| Crystal | Symmetry | Theory | Result |
|---|---|---|---|
| NaDyCu₆O₈ | Pm-3, #200 | r2SCAN+U | cell volume per atom 10.6 Å³/atom |
| Rb₂MgSiTe₂Se₂ | P-42₁m, #113 | r2SCAN+rVV10 | bulk modulus 23 GPa |
| SnO | P4/ncc, #130 | r2SCAN+rVV10 | interlayer sliding barrier 3.95 meV Å⁻²; interlayer slip barrier (harder-to-shear interface if there are two) 3.95 meV Å⁻² |
| CaRhO₃ | Pnma, #62 | r²SCAN | formation enthalpy -1.92 eV atom⁻¹ |